First-principles data

crystal  symmetry  theory  remark  lowest optical-branch frequency at the BZ center (negative for an imaginary mode) [1/cm]
Au$_3$Mg$_4$  #139  EAM (force field)  doubtful: it relaxed to a cell whose proportions differ from the given one's by over 8%  60.03